1. WMo2SSe5 in Cm, two-dimensional crystal, N = 2 layers: HSE06+D3 calculated band gap 1.84 eV
2. ScNbN2 in P6_3/mmc: mBEEF (remark: doubtful: the gap is so narrow that the bands may be crossed or inverted) calculated band gap 0.12 eV
3. PtFeO2, slab model of the (11-20) surface, approximately 8 Å thick, indexed in the unit cell of the ordered structure: PBEsol calculated band gap 0.00 eV
4. Pd6Cu2Ge in C2/m, (100) surface, 8.0 Å film: HISS calculated band gap 0.00 eV
5. NpPd2Ge2 in I4/mmm, (100) surface, 6.2 Å film: PBEsol calculated band gap 0.00 eV
6. Ba2ThCu2Se5 in C2/m: PBEsol calculated band gap 0.54 eV
7. RbAuSe(100) surface in Cmcm, 13.5-Å-thick slab: PBEsol calculated band gap 1.72 eV
8. Hf5Se4 in I4/m, (110) surface, 21.9 Å film: PBEsol calculated band gap 0.00 eV
9. Sc8Si in I4/mmm: MS-B86bl calculated band gap 0.00 eV
10. Ca2MnV2O8 in C2/m: HSE06 calculated band gap 2.05 eV
11. V11Cr(010) surface in Cmmm, 12.5-Å-thick slab: PBEsol calculated band gap 0.00 eV
12. InGa5Te3Se3 in Cm, two-dimensional crystal, 1-layer slab: HISS calculated band gap 2.65 eV
13. ordered Na0.5Li0.5Ag2Cl3 in Cmmm: HSE06 calculated band gap 2.72 eV
14. ordered TlCl0.6Br0.4(010) surface in C2/m, 4.4-Å-thick slab: HSE06 calculated band gap 4.33 eV
15. BeO2 in Pa-3: DD-r2SCANH calculated band gap 8.23 eV
16. IrNi(10-10) surface in R-3m, 6.1-Å-thick slab: HSE06 calculated band gap 0.00 eV
17. ZrAu2 in I4/mmm: HSE06 calculated band gap 0.00 eV
18. SrS3(100) surface in Aea2, 6.7-Å-thick slab: HISS calculated band gap 2.75 eV
19. Fe3S4 in P6_3/m: HSE12 calculated band gap 0.00 eV
20. MnFe2Ni3 in Amm2, (110) surface, 3.7 Å film: PBEsol calculated band gap 0.00 eV
21. Ti3Fe in Pm-3n: HISS calculated band gap 0.00 eV
22. CaCu2Al, (11-20) film, about 10 Å thick: HSEsol calculated band gap 0.00 eV
23. CaSc4Pd5(110) surface in P4/mmm, 9.4-Å-thick slab: HSE12s calculated band gap 0.00 eV
24. Pt3Cu2 in C2/m: HISS calculated band gap 0.00 eV
25. BaCaHgBi2(110) surface in Cmc2_1, 9.4-Å-thick slab: PBEsol calculated band gap 0.53 eV
26. Pt2Ni5(001) surface in C2/m, 11.3-Å-thick slab: PBEsol calculated band gap 0.00 eV
27. Pd8Sn(110) surface in I4/mmm, 5.9-Å-thick slab: TM calculated band gap 0.00 eV
28. Ir3Zn(11-20) surface in P-6m2, 4.1-Å-thick slab: MVS calculated band gap 0.00 eV
29. ordered MoS1.5Te0.5 in Pmc2_1, two-dimensional crystal, 1-layer slab: r2SCAN+rVV10 calculated band gap 1.48 eV
30. Sc2Ru3Al(100) surface in Cmmm, 6.5-Å-thick slab: rev-vdW-DF2 calculated band gap 0.00 eV
31. WMoPt4 in P4/mmm: HISS+SOC calculated band gap 0.00 eV
32. PtNiO2 in R-3m, (11-20) surface, 4.3 Å film: HSE06 (remark: not the ground state) calculated band gap 0.00 eV